PBEsol on r2SCAN+rVV10 geometries run on a free-standing (101) film of 6 cation layers cut from anatase (I41/amd) TiO2, 2×1 cell, bare, doped with 2 Al for Ti and 1 O vacancy per 39 Å² cell, dopants in the second cation layer (remark: not checked against measurements) finished: solution energy (taking up corundum and giving off rutile TiO2) = 0.826 eV per Al, change in vacuum-level offset upon doping (face nearer the dopants minus far face) = 0.11 eV
r2SCAN on r2SCAN+rVV10 geometries run on freestanding HfO2 membrane with (111) faces and 6 cation layers, derived from the polar oIII polymorph (Pca2_1), P along c, +P face capped with 1 OH⁻ and −P face with 1 H⁺, 2 Al substituting Hf plus 1 O vacancy per 45 Å² cell, dopants at the film center (remark: not checked against measurements; the doped film is only metastable) finished: Al solution energy referenced to α-Al2O3 and m-HfO2 = 1.391 eV per Al